Simulation summary

compound & space group & theory & result \\
\hline
calcium lanthanum tin nitride CaLa$_2$SnN & P4/mmm, no. 123 & PBEsol & C33 118.1 GPa; C44 51.17 GPa; Poisson's ratio (Voigt–Reuss–Hill average) 0.232; longitudinal wave velocity of the polycrystalline aggregate 4.725 km s⁻¹; polycrystalline transverse sound velocity 2.793 km s⁻¹; Debye temperature from elastic wave velocities 316.1 K \\
Nb2Pt & I4/mcm & PBEsol & C33 454.5 GPa; C44 96.48 GPa; Poisson's ratio (Voigt–Reuss–Hill average) 0.326; longitudinal wave velocity of the polycrystalline aggregate 5.348 km s⁻¹; polycrystalline transverse sound velocity 2.719 km s⁻¹; Debye temperature from elastic wave velocities 350.5 K \\
Sr-La compound SrLa & P-3m1, no. 164 & PBEsol & C33 41.95 GPa; C44 7.00 GPa; directionally averaged bare plasma frequency 2.376 eV; ω$_p$ (basal plane) 2.353 eV; free-carrier plasma energy in the c direction 2.419 eV; ρ$_{0λ}$ averaged over transport directions 27.28 10⁻¹⁶ Ω m² \\
niobium cobalt aluminum germanide Nb$_3$CoAl$_3$Ge$_2$ & P-62m, no. 189 & PBEsol & C33 242.2 GPa; C44 110.8 GPa; Poisson's ratio (Voigt–Reuss–Hill average) 0.309; longitudinal wave velocity of the polycrystalline aggregate 6.215 km s⁻¹; polycrystalline transverse sound velocity 3.270 km s⁻¹; Debye temperature from elastic wave velocities 441.9 K \\
Ca-Ru-Ni-Ga compound CaRuNiGa$_2$ & I-4m2, no. 119 & HSE06 & C33 127.2 GPa; C44 35.77 GPa; Poisson's ratio (Voigt–Reuss–Hill average) 0.285; longitudinal wave velocity of the polycrystalline aggregate 4.745 km s⁻¹; polycrystalline transverse sound velocity 2.601 km s⁻¹; Debye temperature from elastic wave velocities 331.4 K \\
zinc molybdenum nitride Zn$_3$MoN$_4$ & I-42m, no. 121 & PBEsol & C33 210.9 GPa; C44 78.76 GPa; Poisson's ratio (Voigt–Reuss–Hill average) 0.333; longitudinal wave velocity of the polycrystalline aggregate 6.307 km s⁻¹; polycrystalline transverse sound velocity 3.159 km s⁻¹; Debye temperature from elastic wave velocities 462.1 K \\
Ti$_6$BSb$_2$ & P-62m, no. 189 & PBEsol & C33 203.6 GPa; C44 93.64 GPa; Poisson's ratio (Voigt–Reuss–Hill average) 0.249; longitudinal wave velocity of the polycrystalline aggregate 6.312 km s⁻¹; polycrystalline transverse sound velocity 3.647 km s⁻¹; Debye temperature from elastic wave velocities 476.2 K \\
strontium silver phosphide SrAg$_4$P$_2$ & R-3m, no. 166 & PBEsol & C33 104.2 GPa; C44 25.76 GPa; Poisson's ratio (Voigt–Reuss–Hill average) 0.356; longitudinal wave velocity of the polycrystalline aggregate 3.919 km s⁻¹; polycrystalline transverse sound velocity 1.853 km s⁻¹; Debye temperature from elastic wave velocities 232.5 K \\
aluminum lead oxide AlPbO$_3$ & P-31m, no. 162 & PBEsol & C33 111.8 GPa; C44 12.97 GPa; Poisson's ratio (Voigt–Reuss–Hill average) 0.318 \\
Ag4Si & I-42m & PBEsol & C33 166.8 GPa; C44 55.65 GPa; directionally averaged bare plasma frequency 3.407 eV; ω$_p$ (basal plane) 3.279 eV; free-carrier plasma energy in the c direction 3.649 eV; ρ$_{0λ}$ averaged over transport directions 37.71 10⁻¹⁶ Ω m² \\
aluminum gallium nitride Al$_4$GaN$_5$ & R-3m, no. 166 & PBEsol & C33 641.8 GPa; C44 177.0 GPa; Poisson's ratio (Voigt–Reuss–Hill average) 0.183; longitudinal wave velocity of the polycrystalline aggregate 10.49 km s⁻¹; polycrystalline transverse sound velocity 6.535 km s⁻¹; Debye temperature from elastic wave velocities 1050 K \\